We ran HSE06 hybrid DFT on Y$_2$GeO$_5$ [P2$_1$/c, No. 14] and found that its calculated band gap is 5.7 eV. When CrGeTe$_4$ [Imma, No. 74] is calculated with HSE06 hybrid DFT, the calculated band gap is 0.0 eV.